Computed values

BiSb₃Te₆ in R3m | HSE06+SOC | 300 K conductivity-to-relaxation-time ratio (undoped): 0.19 ×10¹⁸ per Ω m s | 600 K conductivity-to-relaxation-time ratio (undoped): 1.6 ×10¹⁸ per Ω m s | 900 K conductivity-to-relaxation-time ratio (undoped): 3.8 ×10¹⁸ per Ω m s
AgTaS₃ in Cmcm | HSE06+SOC | undoped electrical conductivity over relaxation time along the a axis at room temperature: 0.00027 ×10¹⁸ per Ω m s | undoped electrical conductivity over relaxation time along the a axis at 600 K: 0.040 ×10¹⁸ per Ω m s | undoped electrical conductivity over relaxation time along the a axis at 900 K: 0.27 ×10¹⁸ per Ω m s | undoped electrical conductivity over relaxation time along the b axis at room temperature: 0.00027 ×10¹⁸ per Ω m s | undoped electrical conductivity over relaxation time along the b axis at 600 K: 0.041 ×10¹⁸ per Ω m s | undoped electrical conductivity over relaxation time along the b axis at 900 K: 0.28 ×10¹⁸ per Ω m s
2H-MoS2 in P63/mmc | HSE06+SOC | 900 K conductivity-to-relaxation-time ratio (undoped): 0.0015 ×10¹⁸ per Ω m s
ordered Mg₀.₅Zn₀.₅Te in R3m | r2SCAN+SOC | undoped electrical conductivity over relaxation time along the a axis at 900 K: 0.00018 ×10¹⁸ per Ω m s | ratio of c-axis electrical conductivity to relaxation time at 900 K without doping: 9e-05 ×10¹⁸ per Ω m s
Cu₂ZrTe₃ in C2/m | r2SCAN+SOC (remark: The undoped crystal's own electrons and holes change the coefficient by 10 μV/K or more up to 10¹⁹ per cm³ at 300 K, up to 10²⁰ at 600 K and up to 10²⁰ at 900 K, and the second set's often at heavier doping and lower temperature too. Those values, of which some even have their sign reversed, hang on the overlap, and on giving electrons and holes the same relaxation time. r2SCAN can close a real gap. HSE06 gives these bands a gap of 0.19 eV) | 300 K conductivity-to-relaxation-time ratio (undoped): 4.0 ×10¹⁸ per Ω m s | 600 K conductivity-to-relaxation-time ratio (undoped): 6.8 ×10¹⁸ per Ω m s | 900 K conductivity-to-relaxation-time ratio (undoped): 9.8 ×10¹⁸ per Ω m s
Cu2HgSnS4 in Pmn21 | r2SCAN+SOC (remark: The undoped crystal's own electrons and holes change the coefficient by 10 μV/K or more up to 10¹⁹ per cm³ at 300 K, up to 10²⁰ at 600 K and up to 10²⁰ at 900 K, and the second set's often at heavier doping and lower temperature too. Those values, of which some even have their sign reversed, hang on the gap, and on giving electrons and holes the same relaxation time. r2SCAN usually makes a gap too narrow. HSE06 gives these bands a gap of 0.74 eV) | undoped electrical conductivity over relaxation time along the a axis at room temperature: 0.42 ×10¹⁸ per Ω m s | undoped electrical conductivity over relaxation time along the a axis at 600 K: 1.3 ×10¹⁸ per Ω m s | undoped electrical conductivity over relaxation time along the a axis at 900 K: 2.7 ×10¹⁸ per Ω m s | undoped electrical conductivity over relaxation time along the b axis at room temperature: 0.59 ×10¹⁸ per Ω m s | undoped electrical conductivity over relaxation time along the b axis at 600 K: 1.7 ×10¹⁸ per Ω m s | undoped electrical conductivity over relaxation time along the b axis at 900 K: 3.2 ×10¹⁸ per Ω m s
Bi3AsS6 in Cmc21 | HSE06+SOC | undoped electrical conductivity over relaxation time along the a axis at 900 K: 0.0022 ×10¹⁸ per Ω m s | undoped electrical conductivity over relaxation time along the b axis at 900 K: 0.0034 ×10¹⁸ per Ω m s | ratio of c-axis electrical conductivity to relaxation time at 900 K without doping: 0.0038 ×10¹⁸ per Ω m s
Hf2ZrSe6 in C2/m | r2SCAN+SOC (remark: The undoped crystal's own electrons and holes change the coefficient by 10 μV/K or more up to 10¹⁸ per cm³ at 600 K and up to 10¹⁹ at 900 K, and the second set's often at heavier doping and lower temperature too. Those values hang on the gap, and on giving electrons and holes the same relaxation time. r2SCAN usually makes a gap too narrow. HSE06 gives these bands a gap of 0.77 eV) | 300 K conductivity-to-relaxation-time ratio (undoped): 0.00032 ×10¹⁸ per Ω m s | 600 K conductivity-to-relaxation-time ratio (undoped): 0.086 ×10¹⁸ per Ω m s | 900 K conductivity-to-relaxation-time ratio (undoped): 0.73 ×10¹⁸ per Ω m s